DD-RSH-CAM gives O-site Si (SiO) in alpha-SnO [P4/nmm] (remark: an unsure finite-size correction; a charge may not be stable; the host's gap may be too wide; this method missed its lab check) a transition level above valence band (0/-2) of 0.36 eV.
DFT (r2SCAN) gives a Ga atom (bonded to 4 O; 3.90 Å from the defect) at an O vacancy with one H 3.6 Å away (charge -1; as H on metal; the missing O was bonded to 3 In and 1 Ga; the metals nearest to the vacant site are Ga at 1.3 Å, In at 1.7 Å, In at 2.6 Å, In at 2.6 Å and In at 3.7 Å) in amorphous In-Ga-O with In:Ga = 3:1 (remark: such values missed their lab check; a learned potential made the glass; metals trap two of the electrons, and in HSE06 such forms are almost never as stable as charge +1) a quadrupole coupling C_Q of ⁷¹Ga of -14.4 MHz and a field-gradient asymmetry η of 0.70.
DFT (r2SCAN) gives Ga-site Mg paired with a P-site vacancy (MgGa–VP) in zinc-blende GaP [F-43m] (charge 0, atom: Mg with 3 P at 2.49 to 2.51 Å, part of the defect) (remark: the vacancy's electrons may be shared out unevenly) a Bader charge of Mg (ground state) of 1.51 e.
DFT (r2SCAN) gives As-site N paired with an As-site vacancy (NAs–VAs) in zinc-blende GaAs [F-43m] (spin magnetic moments of 1 and 0 μB in charge states 0 and -1, respectively, metastable in charge state 0) (remark: one charge is never the lowest (negative U); such values missed their lab check) a relaxation energy (charge -1, from the geometry of charge 0) of 0.53 eV.
finite-field PBEsol gives those unreacted S-H bonds that were held in place (2 per cell) around the step S-H* + HfCl4 → S-HfCl3* + HCl on Ge(100)-(2×1), with one SH and one H on each dimer, and every SH on the same side of the row (1.3 nm² cell) (remark: not checked against measurements; the product may have lower forms; each bond is taken as a local mode) a summed infrared intensity of their stretches (after the step, field normal to the surface) of 1 km/mol.
HSE06-D3(BJ)//r2SCAN+rVV10 predicts that the etch step F2(g) → F (on a further Ge) + F (on its neighbour Si and the site's own Ge), with the surface's Si-Ge (the named bond) parted (the first reaction of F2 near the Ge-Si back bond of (*Si)2(*SiF)GeF) on F-terminated Si0.5Ge0.5(100)-(2×1) surface with one F per dimer atom (near the site: one Si atom starts bonded to Si at 2.35, Ge at 2.39, Ge at 2.40, Ge at 2.40 Å, 1.22 nm² cell) (remark: r2SCAN+rVV10 missed its lab check on barriers; another bond may react more easily; one random arrangement of the alloy) has an activation barrier (from the adsorbed state) of 0.13 eV, a transition-state energy (relative to the separated reactants) of 0.09 eV, a reverse barrier of 4.78 eV and an overall barrier (largest rise from any state to a later one) of 0.13 eV.
hybrid DFT (HSE06) predicts that a Mg substitutional paired with interstitial H (Mg_C–H_i) in cubic diamond (C) (charge 0, spin 1/2, about Cs symmetry, nucleus: C with 4 C at 1.46 to 1.56 Å, 1.46 Å from the atom with the most spin, mean of 2 alike) has an isotropic ¹³C hyperfine coupling a of -12.0 MHz, an axial ¹³C hyperfine coupling b (A∥ = a + 2b) of 1.36 MHz, a net spin on the atom (in its Voronoi cell) of 0.001 electrons, a net s spin on the atom (in its PAW sphere) of -0.002 electrons and a net p spin on the atom (in its PAW sphere) of -0.003 electrons.
B3LYP-D4/C-PCM predicts that the aqueous cleavage of the Si-O bond of SiF-O at a corner of the cage Si4O6, whose other corners bear H (a cluster model of SiO2) by water (helped by H3PO4) (3 additional explicit water molecules, 1 M etchant, associative mechanism) (remark: this method missed its lab check) has a Gibbs energy rise at 25 °C (between the two points that set ωB97M-V's barrier) of 15.0 kJ/mol.
LAK on r2SCAN geometries gives an O atom (bonded to 2 In and 1 Ga; to 3 In and 1 Ga without the defect; 3.18 Å from the defect) at interstitial H (charge -1; as a hydroxyl; nearest metals Ga at 2.3 Å, Ga at 2.5 Å, Ga at 2.5 Å, Ga at 2.6 Å and In at 3.0 Å) in amorphous In-Ga-O with In:Ga = 1:2 (remark: such values missed their lab check; a learned potential made the glass; metals trap two of the electrons, and in HSE06 such forms are almost never as stable as charge +1; includes a lasting rearrangement of the glass) a quadrupole coupling C_Q of ¹⁷O of 3.56 MHz.
hybrid DFT (HSE06) gives Hf_Si near the o-Hf0.5Zr0.5O2(100)/a-SiO2 interface (d = 2.1 Å from interface 2 into a-SiO2, local coordination 4 × O) (remark: one site in one model; a metastable level; includes a wider rearrangement of the stack; not converged with the cell's size; this method missed its lab check; includes rebonding) a vertical level above valence band of orthorhombic Hf0.5Zr0.5O2 (charge +1 to 0) of 3.47 eV, a relaxation energy after the vertical transition (charge +1 to 0) of 1.79 eV, a vertical level above valence band of orthorhombic Hf0.5Zr0.5O2 (charge 0 to +1) of 0.18 eV, a relaxation energy after the vertical transition (charge 0 to +1) of 1.49 eV and a mass-weighted displacement ΔQ between the charge states (+1/0) of 4.5 amu^½ Å.
hybrid DFT (HSE06) predicts that Si-site Mo (MoSi) in 4H-SiC (4H polytype, charge 0, spin 1, on the quasi-cubic site of Si, about C3v symmetry, nucleus: Mo with 4 C at 2.02 to 2.07 Å, part of the defect and with the most spin) (remark: transition-metal guests' couplings missed their lab check; the orbital term is left out, and may be large) has an isotropic ⁹⁵Mo hyperfine coupling a of 57.4 MHz and an axial ⁹⁵Mo hyperfine coupling b (A∥ = a + 2b) of -3.80 MHz.
DFT (r2SCAN) predicts that Ge on Mo's site in amorphous MoN (mean over sites) (remark: a learned potential made the glass) has a Bader charge of Ge of 1.17 e, a Bader volume of Ge of 11.2 Å³, a magnetic moment of Ge of 0 μB and a distance from Ge to its nearest atom of 1.91 Å.
RPBE//rev-vdW-DF2 gives the reaction Ni(EtCp)2* + O* → Ni(EtCp)* + cyclo[C(CH2CH3)(O)CHCHCHCH]* on Ni(111) (remark: the path may rise further; only an estimate, as no saddle converged) an activation barrier from the separately adsorbed reactants of 0.95 eV.
PBEsol on HSE06 geometries gives O-site N paired with an O-site vacancy (NO–VO) in θ-Al2O3 (charge 0, spin 1/2, on the O site with 3 Al at a mean 1.83 Å and the O site with 4 Al at a mean 1.93 Å, about Cs symmetry, nucleus: O with 3 Al at 1.75 to 1.88 Å, 1.75 Å from the atom with the most spin, mean of 2 alike) (remark: this charge is never the stable one) an isotropic ¹⁷O hyperfine coupling a of -31.6 MHz, an axial ¹⁷O hyperfine coupling b (A∥ = a + 2b) of -6.09 MHz, a quadrupole coupling eQVzz/h of ¹⁷O of 3.79 MHz and a net spin on the atom (in its Voronoi cell) of 0.041 electrons.
DFT (r2SCAN) predicts that a Ga atom (bonded to 4 O; 2.82 Å from the defect) at interstitial H (charge -1; as H on metal; nearest metals Ga at 1.5 Å, Ga at 2.2 Å, Ga at 2.7 Å, Ga at 2.8 Å and Ga at 2.9 Å) in a-Ga2O3 (remark: not checked against measurements; a learned potential made the glass; usually not the lowest form at this charge; without the cell's charged background, about 0.2 eV higher per unit of positive charge; with the core hole its sign may differ) has an initial-state Ga 1s binding-energy shift (relative to its element's mean in the defect-free film) of 0.39 eV and an initial-state Ga 1s binding-energy shift (relative to the same atom without the defect) of -0.07 eV.
DFT (r2SCAN) gives a Ga atom (bonded to 4 O at 1.81 to 1.89 Å) in amorphous In-Ga-Zn oxide (In:Ga:Zn = 1:2:1) (defect-free, quenched sample 6) (remark: such values missed their lab check; a learned potential made the glass) a quadrupole coupling C_Q of ⁷¹Ga of 14.4 MHz and a field-gradient asymmetry η of 0.41.
PBEsol ΔSCF on r2SCAN+rVV10 geometries predicts that a surface O atom (bonded to 2 Hf, and to Al of the adsorbate; 0.2 Å below the adsorbate-free surface's top heavy atom) beside intact adsorbed AlCl3 on F-terminated monoclinic HfO2(001) (7.6 bridging F/nm²) (surface coverage 0.95 nm⁻²) (remark: its lab check passed, but had no case like this; one of several forms of this termination; the surface is metastable, as it has a lower form) has a core-level O 1s binding energy (from the vacuum level of the adsorbate-free surface, calibrated to one measured line) of 536.86 eV and a core-level O 1s binding-energy shift (relative to the substrate's own line) of 0.35 eV.
DFT (r2SCAN) gives a Zn atom (neighbours O at 1.94, 1.95 and 2.04 Å; H at 1.71 Å; nearest metal Ga at 2.76 Å; 1.71 Å from the defect) at an O vacancy holding one H (charge 0; as H on metal; the missing O was bonded to 1 In and 2 Zn; nearest metals Zn at 1.8 Å, Zn at 1.9 Å, In at 2.5 Å, Zn at 2.8 Å and In at 3.0 Å) in amorphous InGaZnO_x (In/Ga/Zn molar ratio 1/1/4) (remark: a learned potential made the glass; this form is never the stable one in HSE06) a net s spin on the atom (in its PAW sphere) of 0.003 electrons, a net p spin on the atom (in its PAW sphere) of 0.005 electrons and a net d spin on the atom (in its PAW sphere) of 0.007 electrons.
hybrid DFT (HSE06) gives interstitial H in the GeO2/Ge(110) interface region (Δz = 2.4 Å into Ge from interface 2, 2 Ge bonded in the +1 state, 1 Ge in the -1 state) (remark: one site in one model; one charge is only metastable; this method missed its lab check) a transition level above valence band of Ge (+1/0) of 0.75 eV, a transition level below conduction band of Ge (+1/0) of -0.09 eV, a transition level above valence band of amorphous GeO2 (+1/0) of 4.16 eV and a transition level below conduction band of amorphous GeO2 (+1/0) of 1.03 eV.
DFT (r2SCAN) predicts that Cl on O's site next to Ta on Zr's site in monoclinic ZrO2 [P21/c] (in its lowest form at each charge) (remark: the supercell may bias an open shell's anisotropy; not checked against measurements) has a lowest principal value of the elastic dipole (positive if it expands the crystal) (charge +1, Fermi level at the valence band top) of -4.5 eV, a middle principal value of the elastic dipole (positive if it expands the crystal) (charge +1, Fermi level at the valence band top) of 0.5 eV and a highest principal value of the elastic dipole (positive if it expands the crystal) (charge +1, Fermi level at the valence band top) of 16.3 eV.
RPBE on r2SCAN+rVV10 geometries predicts that one Sc atom on free-standing monolayer 1H-MoTe2 with O in place of one Te of the upper face (remark: the same calculation in r2SCAN+rVV10 missed its lab check; at its deepest site the atom has taken the place of one Mo, which it pushed off) has a binding energy (at its deepest site, against the free atom, positive if bound) of 3.74 eV and an energy relative to an adatom on the pristine sheet (at its deepest site) of -2.55 eV.
hybrid DFT (HSE06) predicts that Si-site Al paired with interstitial H (Al_Si–H_i) in HfSiO4 [I4_1/amd] (charge +1, spin 1/2, about C1 symmetry, nucleus: H with 1 O at 0.98 Å and 1 Hf at 2.51 Å, part of the defect, 2.52 Å from the atom with the most spin) has a principal ¹H hyperfine value (smallest in size) of -1.79 MHz, a principal ¹H hyperfine value (middle in size) of -4.84 MHz and a principal ¹H hyperfine value (largest in size) of 8.04 MHz.
transition-state theory on r2SCAN+rVV10 gives the etch step (*N)3SiF + HCl(g) → (*N)2SiClF + *NH (HCl breaking the Si-N back bond) on β-Si3N4(10-10) with 4.5 NH2 and 4.5 NH per nm² (1.32 nm² cell) (remark: this method missed its lab check on barriers; a higher saddle may lie on the way; a proton is already shared or passed in the adsorbed state) a log10 of the rate constant of crossing the barrier in s⁻¹ (from the adsorbed state, 25 °C) of -23.7, a log10 of the rate constant of crossing the barrier in s⁻¹ (from the adsorbed state, 250 °C) of -8.1 and a log10 of the rate constant of crossing the barrier in s⁻¹ (from the adsorbed state, 600 °C) of 0.2.
RPBE//rev-vdW-DF2 gives MeCp-precovered Ru(0001) (1.9 ligands/nm²) with adsorbed (CH3)2NNH2 (periodic surface cell of 1.59 square nanometres) (remark: the same calculation in rev-vdW-DF2 missed its lab check on clean surfaces; the clean surface's cell may differ in width) a change in adsorption energy from the clean surface (positive if weaker) of 0.68 eV.